| Crystal | Space group | observed | Functional | Formation energy from the elements [eV per atom] |
|---|---|---|---|---|
| trigonal Bi2Ag2Th | P-3m1 | - | r2SCAN | -0.24 |
| trigonal ZnSb2O6 | P-31m | - | HSE06 | -1.38 |
| tetragonal CuLiRb2I4 | I-42m | - | r2SCAN | -1.22 |
| tetragonal RhLiH2 | P4/mmm | - | r2SCAN | -0.32 |
| triclinic Hg2P2Se6 | P-1 | - | r2SCAN+rVV10 | -0.17 |
| orthorhombic TiSF | Pmmn | - | rev-vdW-DF2 | -2.29 |
| tetragonal Cu2CaSi2 | I4/mmm | - | r2SCAN | -0.43 |
| LiPbBi2 | P4/mmm | - | r2SCAN | -0.13 |
| cubic Pd3FeH | Pm-3m | - | r2SCAN | -0.13 |
| Ca2GeN2 | P42/mbc | - | r2SCAN | -0.97 |
| orthorhombic HgCuSeCl | Pbam | - | r2SCAN+D4 | -0.47 |
| hexagonal WLaKH9 | P-6m2 | - | r2SCAN | -0.28 |
| CsPdBr3 | Pm-3m | - | HSE06+D3 | -1.05 |
| orthorhombic RuScLu2C4 | Immm | - | r2SCAN | -0.51 |
| Li2LuSbS4 | C2 | - | HSE06 | -1.35 |
| monoclinic NbAlO4 | P2/c | - | r2SCAN | -3.08 |
| ZnMoO4 | Fd-3m | ZnMoO4 (P-1): formation enthalpy -1139.7 kJ/mol | r2SCAN | -1.91 |
| cubic WMgSr2O6 | Fm-3m | - | r2SCAN | -3.01 |
| orthorhombic Al5Ni3Mo4B4 | Pmmm | - | r2SCAN | -0.53 |
| monoclinic ZnCN2 | C2/c | - | r2SCAN | -0.11 |
| barringerite (Fe2P) | - | formation enthalpy -38.3 kcal/mol (298 K) | PBE | -0.47 |
| WC-type ZrSe | P-6m2 | - | r2SCAN+rVV10 | -1.59 |
| Sc3Hg3CN | P3m1 | - | r2SCAN+rVV10 | -0.90 |
| monoclinic InTlCl2 | C2/m | - | vdW-DF-cx | -0.99 |